Calculated properties

When trigonal O₆Ta₂Zn in P321, #150 is calculated with NEVPT2, the E(³T_2) of Ni²⁺ is 0.74 eV, the E(³T_1(F)) of Ni²⁺ is 1.28 eV and the Ni²⁺ ³T_1(P) band position is 2.99 eV. When orthorhombic Mg₄O₁₈Si₇ in Cccm, #66 is calculated with NEVPT2, the E(³T_2) of Ni²⁺ is 0.93 eV, the E(³T_1(F)) of Ni²⁺ is 1.61 eV and the Ni²⁺ ³T_1(P) band position is 3.22 eV. When monoclinic ordered Mg₀.₂Cd₀.₈O in C2/m, #12 is calculated with NEVPT2, the E(³T_2) of Ni²⁺ is 0.96 eV, the E(³T_1(F)) of Ni²⁺ is 1.64 eV and the Ni²⁺ ³T_1(P) band position is 3.24 eV. We ran NEVPT2 on rhombohedral O₆Ra₂TeZn in R3̄m, #166 and found that its E(³T_2) of Ni²⁺ is 0.94 eV, its E(³T_1(F)) of Ni²⁺ is 1.60 eV and its Ni²⁺ ³T_1(P) band position is 3.21 eV. We ran NEVPT2 on alpha-MgO₄S and found that its E(³T_2) of Ni²⁺ is 0.81 eV, its E(³T_1(F)) of Ni²⁺ is 1.43 eV and its Ni²⁺ ³T_1(P) band position is 3.11 eV. When Mg4Sn5O14 in P-1 is calculated with NEVPT2, the E(³T_2) of Ni²⁺ is 0.87 eV, the E(³T_1(F)) of Ni²⁺ is 1.49 eV and the Ni²⁺ ³T_1(P) band position is 3.13 eV. When trigonal O₃₉Pd₂Zn₃₅ in P3, #143 is calculated with NEVPT2, the E(³T_2) of Ni²⁺ is 1.05 eV, the E(³T_1(F)) of Ni²⁺ is 1.78 eV and the Ni²⁺ ³T_1(P) band position is 3.37 eV. When trigonal MgO₆PdU in P312, #149 is calculated with NEVPT2, the E(³T_2) of Ni²⁺ is 0.80 eV, the E(³T_1(F)) of Ni²⁺ is 1.38 eV and the Ni²⁺ ³T_1(P) band position is 3.06 eV. When rhombohedral Cr₂MgO₇ in R3̄m, #166 is calculated with NEVPT2, the E(³T_2) of Ni²⁺ is 1.15 eV, the E(³T_1(F)) of Ni²⁺ is 1.94 eV and the Ni²⁺ ³T_1(P) band position is 3.54 eV. We ran NEVPT2 on trigonal GeO₆WZn in P312, #149 and found that its E(³T_2) of Ni²⁺ is 0.76 eV, its E(³T_1(F)) of Ni²⁺ is 1.30 eV and its Ni²⁺ ³T_1(P) band position is 3.01 eV. When trigonal Mg₂O₁₂Te₃Zn in P3̄1m, #162 is calculated with NEVPT2, the E(³T_2) of Ni²⁺ is 0.91 eV, the E(³T_1(F)) of Ni²⁺ is 1.63 eV and the Ni²⁺ ³T_1(P) band position is 3.29 eV.